Computed values

Compound  Space group  System  Functional  Result
V$_2$SnO$_6$  P$\bar{3}$1m  spins ferromagnetic  WC  magnetic moment 0.2 μB/atom
Ta$_3$NbN$_4$  Imm2  +1% biaxial strain in the (010) plane, other dimensions held  PET-OMat-S (machine-learned potential)  energy relative to the unstrained cell 5.632 meV/atom; mean in-plane stress, positive in tension 7.934 GPa